Q: What does r2SCAN give for NbB6 (R-3m)?
A: The formation energy per atom is -0.27 eV per atom.

Q: What does r2SCAN give for Mn4AlSnGe (P4/nmm)?
A: The theoretical density is 6.55 g/cc, the cohesive energy (E_coh) is 3.48 eV per atom and the total DOS at the Fermi energy is 0.412 per eV per atom.

Task: estimate the r2SCAN result for Ti3RuGa2Ge3 (Pnma).
Answer: formation energy per atom -0.43 eV per atom

Q: What does r2SCAN+rVV10 give for Cr2GeTe3 (P2_1/m)?
A: The formation energy per atom is -0.32 eV per atom.